Computed values

| Compound | Symmetry | Case | Theory | Remark | Result |
|---|---|---|---|---|---|
| Cu2ScAl | Fm-3m | r2SCAN structure | PBEsol + Boltzmann transport with a constant relaxation time | the same calculation in r2SCAN missed its lab check on Hall coefficients for a constant mean free path | low-field Hall coefficient R0 at T = 295 K 0.321 ×10⁻¹⁰ m³/C |
| ZrW2 | Fd-3m | r2SCAN structure | r²SCAN + SOC + Boltzmann transport with a constant relaxation time | the same calculation in r2SCAN missed its lab check on Hall coefficients for a constant mean free path; the mean Hall coefficient's sign depends on the scattering that is assumed | low-field Hall coefficient R0 at T = 295 K 1.14 ×10⁻¹⁰ m³/C |
| alpha-AuSe | C2/m | r2SCAN-optimized geometry with lattice parameters b < c < a | r²SCAN + Boltzmann transport with a constant relaxation time | this method missed its lab check on Hall coefficients for a constant mean free path; without dispersion, so weakly bound layers or chains may lie too far apart; a component's sign depends on the scattering that is assumed; so anisotropic that a polycrystal's value can lie far from the mean; numerically unsure, as it hardly conducts in one direction | direction-averaged ordinary low-field Hall coefficient RH at 295 K (negative for electrons) -22.0 ×10⁻¹⁰ m³/C |
| La2Pd2Pb | P4/mbm | r2SCAN structure | PBEsol + Boltzmann transport with a constant mean free path | the same calculation in r2SCAN missed its lab check; the mean Hall coefficient's sign depends on the scattering that is assumed | 295 K ordinary Hall coeff. (low field, B along a, − for electrons, + for holes) -0.177 ×10⁻¹⁰ m³/C; ordinary Hall coefficient R0 in the low-field limit (T = 295 K, H ∥ c, negative for electrons) -2.82 ×10⁻¹⁰ m³/C; direction-averaged ordinary low-field Hall coefficient RH at 295 K (negative for electrons) -1.06 ×10⁻¹⁰ m³/C |
| LaIrAs | I41md | r2SCAN-relaxed structure | HSE06 + Boltzmann transport with a constant mean free path | the same calculation in r2SCAN missed its lab check; a component's sign depends on the scattering that is assumed | 295 K ordinary Hall coeff. (low field, B along a, − for electrons, + for holes) 3.81 ×10⁻¹⁰ m³/C; ordinary Hall coefficient R0 in the low-field limit (T = 295 K, H ∥ c, negative for electrons) 0.630 ×10⁻¹⁰ m³/C; direction-averaged ordinary low-field Hall coefficient RH at 295 K (negative for electrons) 2.75 ×10⁻¹⁰ m³/C |
| Ba3Al5 | P63/mmc | r2SCAN structure | PBEsol + Boltzmann transport with a constant mean free path | the same calculation in r2SCAN missed its lab check; the mean Hall coefficient's sign depends on the scattering that is assumed | 295 K ordinary Hall coeff. (low field, B along a, − for electrons, + for holes) 5.54 ×10⁻¹⁰ m³/C; ordinary Hall coefficient R0 in the low-field limit (T = 295 K, H ∥ c, negative for electrons) 1.08 ×10⁻¹⁰ m³/C; direction-averaged ordinary low-field Hall coefficient RH at 295 K (negative for electrons) 4.05 ×10⁻¹⁰ m³/C |
| KNb4O5F | P4/mmm | r2SCAN-relaxed structure | r²SCAN + Boltzmann transport with a constant relaxation time | this method missed its lab check on Hall coefficients for a constant mean free path; a component's sign depends on the scattering that is assumed; so anisotropic that a polycrystal's value can lie far from the mean | 295 K ordinary Hall coeff. (low field, B along a, − for electrons, + for holes) -8.46 ×10⁻¹⁰ m³/C; ordinary Hall coefficient R0 in the low-field limit (T = 295 K, H ∥ c, negative for electrons) 4.07 ×10⁻¹⁰ m³/C; direction-averaged ordinary low-field Hall coefficient RH at 295 K (negative for electrons) -4.29 ×10⁻¹⁰ m³/C |
| HfMoGe | Pnma | DFT-r2SCAN optimised structure, b0 < a0 < c0 | LAK + Boltzmann transport with a constant relaxation time | the same calculation in r2SCAN missed its lab check on Hall coefficients for a constant mean free path; a component's sign depends on the scattering that is assumed | 295 K ordinary Hall coeff. (low field, B along a, − for electrons, + for holes) -1.20 ×10⁻¹⁰ m³/C; low-field Hall coefficient R0 for H ∥ b at T = 295 K -9.35 ×10⁻¹⁰ m³/C; ordinary Hall coefficient R0 in the low-field limit (T = 295 K, H ∥ c, negative for electrons) 2.34 ×10⁻¹⁰ m³/C; direction-averaged ordinary low-field Hall coefficient RH at 295 K (negative for electrons) -2.74 ×10⁻¹⁰ m³/C |
| LaRuGe | P4/nmm | r2SCAN-relaxed structure | PBEsol + Boltzmann transport with a constant relaxation time | the same calculation in r2SCAN missed its lab check on Hall coefficients for a constant mean free path; a component's sign depends on the scattering that is assumed | 295 K ordinary Hall coeff. (low field, B along a, − for electrons, + for holes) -0.564 ×10⁻¹⁰ m³/C; ordinary Hall coefficient R0 in the low-field limit (T = 295 K, H ∥ c, negative for electrons) 3.88 ×10⁻¹⁰ m³/C; direction-averaged ordinary low-field Hall coefficient RH at 295 K (negative for electrons) 0.917 ×10⁻¹⁰ m³/C |
| Ti3AuH3 | Pm-3n | r2SCAN structure | HSE06 + Boltzmann transport with a constant mean free path | the same calculation in r2SCAN missed its lab check | low-field Hall coefficient R0 at T = 295 K 12.2 ×10⁻¹⁰ m³/C |
| CrSi2-type TaGe2 | - | r2SCAN-relaxed structure | HSE06 + Boltzmann transport with a constant relaxation time | the same calculation in r2SCAN missed its lab check on Hall coefficients for a constant mean free path | 295 K ordinary Hall coeff. (low field, B along a, − for electrons, + for holes) 0.557 ×10⁻¹⁰ m³/C; ordinary Hall coefficient R0 in the low-field limit (T = 295 K, H ∥ c, negative for electrons) 1.05 ×10⁻¹⁰ m³/C; direction-averaged ordinary low-field Hall coefficient RH at 295 K (negative for electrons) 0.721 ×10⁻¹⁰ m³/C |
| YCo2Si2 | I4/mmm | r2SCAN-relaxed structure | PBEsol + Boltzmann transport with a constant relaxation time | the same calculation in r2SCAN missed its lab check on Hall coefficients for a constant mean free path; a component's sign depends on the scattering that is assumed | 295 K ordinary Hall coeff. (low field, B along a, − for electrons, + for holes) 4.64 ×10⁻¹⁰ m³/C; ordinary Hall coefficient R0 in the low-field limit (T = 295 K, H ∥ c, negative for electrons) 3.69 ×10⁻¹⁰ m³/C; direction-averaged ordinary low-field Hall coefficient RH at 295 K (negative for electrons) 4.32 ×10⁻¹⁰ m³/C |
| CaIn2 | P63/mmc | r2SCAN structure | PBEsol + Boltzmann transport with a constant mean free path | the same calculation in r2SCAN missed its lab check; the mean Hall coefficient's sign depends on the scattering that is assumed; so anisotropic that a polycrystal's value can lie far from the mean | 295 K ordinary Hall coeff. (low field, B along a, − for electrons, + for holes) -7.45 ×10⁻¹⁰ m³/C; ordinary Hall coefficient R0 in the low-field limit (T = 295 K, H ∥ c, negative for electrons) -14.6 ×10⁻¹⁰ m³/C; direction-averaged ordinary low-field Hall coefficient RH at 295 K (negative for electrons) -9.85 ×10⁻¹⁰ m³/C |
| YRh3Si2 | Imma | r²SCAN meta-GGA geometry, axes labelled b, a, c from longest to shortest | r²SCAN + Boltzmann transport with a constant mean free path | this method missed its lab check; a component's sign depends on the scattering that is assumed; so anisotropic that a polycrystal's value can lie far from the mean | 295 K ordinary Hall coeff. (low field, B along a, − for electrons, + for holes) -3.40 ×10⁻¹⁰ m³/C; low-field Hall coefficient R0 for H ∥ b at T = 295 K 25.0 ×10⁻¹⁰ m³/C; ordinary Hall coefficient R0 in the low-field limit (T = 295 K, H ∥ c, negative for electrons) 29.2 ×10⁻¹⁰ m³/C; direction-averaged ordinary low-field Hall coefficient RH at 295 K (negative for electrons) 17.0 ×10⁻¹⁰ m³/C |
| Y2Rh3Sn5 | Cmc21 | r2SCAN structure, axes a < c < b | HSE06 + Boltzmann transport with a constant mean free path | the same calculation in r2SCAN missed its lab check; so anisotropic that a polycrystal's value can lie far from the mean | 295 K ordinary Hall coeff. (low field, B along a, − for electrons, + for holes) 8.56 ×10⁻¹⁰ m³/C; low-field Hall coefficient R0 for H ∥ b at T = 295 K 4.20 ×10⁻¹⁰ m³/C; ordinary Hall coefficient R0 in the low-field limit (T = 295 K, H ∥ c, negative for electrons) 3.10 ×10⁻¹⁰ m³/C; direction-averaged ordinary low-field Hall coefficient RH at 295 K (negative for electrons) 5.28 ×10⁻¹⁰ m³/C |
| Na3Cu4S4 | Pbam | r²SCAN meta-GGA geometry, axes labelled b, a, c from longest to shortest | LAK + Boltzmann transport with a constant mean free path | the same calculation in r2SCAN missed its lab check; the mean Hall coefficient's sign depends on the scattering that is assumed; so anisotropic that a polycrystal's value can lie far from the mean; numerically unsure, as it hardly conducts in one direction | 295 K ordinary Hall coeff. (low field, B along a, − for electrons, + for holes) 47.1 ×10⁻¹⁰ m³/C; low-field Hall coefficient R0 for H ∥ b at T = 295 K 33.6 ×10⁻¹⁰ m³/C; ordinary Hall coefficient R0 in the low-field limit (T = 295 K, H ∥ c, negative for electrons) -95.1 ×10⁻¹⁰ m³/C; direction-averaged ordinary low-field Hall coefficient RH at 295 K (negative for electrons) -4.79 ×10⁻¹⁰ m³/C |